{"formula": "Si2CGe", "sg": "No. 156", "case": "Bi-on-Ge substitution, 1 in 9", "xc": "LDA", "remark": "doubtful: it includes the strain energy of another functional's geometry", "substitution energy [eV]": 2.54}
{"formula": "nevskite (bismuth monoselenide)", "case": "S-on-Se substitution (site 1 of 3), 1 in 18", "xc": "PBE+D3(BJ)", "substitution energy [eV]": -0.08}
{"formula": "lanthanum copper indium oxide (LaCu2InO4)", "sg": "No. 2", "case": "Hg-on-In substitution, 1 in 4", "xc": "PW91", "remark": "doubtful: it includes the strain energy of another functional's geometry", "substitution energy [eV]": 3.05}
{"formula": "Fe-Pt-Co compound FePt2Co", "sg": "No. 123", "case": "Ga-on-Fe substitution, 1 in 8", "xc": "PBEsol", "substitution energy [eV]": -0.79}
{"formula": "Cs3RbBr2I2", "sg": "R-3m", "case": "S substituting for I, 1 in 8", "xc": "PBEsol", "substitution energy [eV]": 2.89}
{"formula": "sodium tin phosphide (NaSnP)", "sg": "No. 36", "case": "S-on-P substitution, under +1% of biaxial strain in the (10-10) plane (on the ordered crystal's own axes), 1 in 8", "xc": "PBEsol", "remark": "doubtful: it includes the strain energy of another functional's geometry", "substitution energy [eV]": -0.54}
{"formula": "CdHgZn2S4", "sg": "P3m1", "case": "Sb substituting for Zn (site 2 of 2), 1 in 8", "xc": "PBE", "remark": "doubtful: it includes the strain energy of another functional's geometry", "substitution energy [eV]": 2.86}
{"formula": "Nb2W3C2N3", "sg": "No. 187", "case": "P-on-C substitution, 1 in 8", "xc": "PBE", "substitution energy [eV]": 1.22}